First-principles data

## α-cristobalite SiO2(101) surface with 4.9 single silanol groups per nm², Mn atom (in C3MnO3; bonded to 3 C, and to 2 O of the surface) of the adsorbed product of the step O-H* + Mn(MeCp)(CO)3 → O-Mn(CO)3* + MeCpH, θ = 0.61 nm⁻²
r²SCAN ΔSCF on r²SCAN+rVV10 geometries results
remark: not checked against measurements; the product may have lower forms; less sure for a transition metal in a compound
core-level Mn 2p3/2 binding-energy shift (relative to Mn bonded to 8 C in gaseous Mn(MeCp)(CO)3): 0.77 eV
initial-state part of the Mn 2p3/2 shift (relative to Mn bonded to 8 C in gaseous Mn(MeCp)(CO)3): 1.02 eV
final-state (screening) part of the Mn 2p3/2 shift (relative to Mn bonded to 8 C in gaseous Mn(MeCp)(CO)3): -0.25 eV